Computed values

magnesium sulfide (100) [Fm-3m] deposited on hafnium oxide (001) [Pbca], coincidence cell 2 by r2SCAN+rVV10 -> work of separation (WoS) 1.48 J m⁻², minimum distance across the interface d$_{min}$ 1.98 Å, interfacial dipole shift -1.31 eV
platinum(110) [Fm-3m] deposited on titanium hydride (112) [I4/mmm], coincidence cell 4 by r2SCAN+rVV10 -> work of separation (WoS) 4.08 J m⁻², minimum distance across the interface d$_{min}$ 1.65 Å, interfacial contact potential 2.19 eV
copper aluminum diselenide (110) [I-42d] covered by iron(110) [Im-3m] by r2SCAN+rVV10 with HSE06 band edges (remark: this method failed a lab check: a barrier's change between two metals on one substrate) -> n-SBH 0.798 eV, p-SBH 1.51 eV
film of calcium molybdate (001) [I4$_1$/a] on potassium tetrachloropalladate(II) (001) [P4/mmm] by r2SCAN+rVV10 with HSE06 band edges -> valence band lineup (CaMoO$_4$ measured from K$_2$PdCl$_4$) -3.32 eV, conduction band lineup (CaMoO$_4$ measured from K$_2$PdCl$_4$) -1.55 eV
potassium fluoride (100) [Fm-3m] deposited on arsenic pentoxide (100) [P2$_1$2$_1$2$_1$] by r2SCAN+rVV10 -> minimum distance across the interface d$_{min}$ 1.76 Å, interfacial dipole shift -2.12 eV
HgTe [P3221] by derived from HSE06 and from an estimate of the branch point (r2SCAN+rVV10) -> E$_{BP}$ − E$_{CBM}$ (shifted) -0.76 eV
calcium selenide (100) [Fm-3m] deposited on RbLuSe$_2$(0001) [R-3m] by r2SCAN+rVV10 -> work of separation (WoS) 0.166 J m⁻², minimum distance across the interface d$_{min}$ 3.59 Å, interfacial dipole shift 0.618 eV
zinc selenide (111)B [F-43m] covered by PtIn$_2$(111) [Fm-3m], coincidence cell 3 by r2SCAN+rVV10 with HSE06 band edges (remark: this method failed a lab check: a barrier's change between two metals on one substrate) -> n-SBH 1.05 eV, p-SBH 1.29 eV
BeGa$_2$SnP$_4$ [I-4, no. 82] by DFT-r2SCAN -> strain ε of the best symmetry-retaining coincidence lattice with Si(001) 0.1 %, minimum matching area on Si(001) within 2% lattice mismatch 30 Å², misfit strain for the best simple symmetry-preserving match to Si(001) 0.1 %, misfit strain for the best simple lattice match to Si(001) 0.1 %
film of cuprous oxide (110) [Pn-3m] on zinc gallate (110) [Fd-3m] by r2SCAN+rVV10 with HSE06 band edges -> valence band lineup (Cu$_2$O measured from ZnGa$_2$O$_4$) 2.93 eV, conduction band lineup (Cu$_2$O measured from ZnGa$_2$O$_4$) 0.459 eV
monolayer indium monoselenide/platinum(111) by r2SCAN+rVV10 -> unrelaxed interfacial cleavage energy 0.944 J m⁻², vertical separation d$_z$ at the interface 2.43 Å, contact work function 5.86 eV, sheet-induced vacuum level shift -1.12 eV
Sr$_2$Cd$_2$SbAsF$_2$ [Pmma, no. 51] by r2SCAN+rVV10 -> formation energy per atom -2.02 eV atom⁻¹